{"compound": "GaN (gallium(III) nitride)", "system": "Fe–N complex (Fe_Ga–Nᵢ), charge -1, spin 3/2, about Cs symmetry, nucleus: Ga with 4 N at 1.92 to 1.96 Å, 3.06 Å from the atom with the most spin, mean of 2 alike", "method": "r2SCAN on HSE06 geometries", "⁶⁹Ga quadrupole coupling constant [MHz]": -10.8, "integrated spin magnetization in the atom's Voronoi volume [electrons]": 0.006}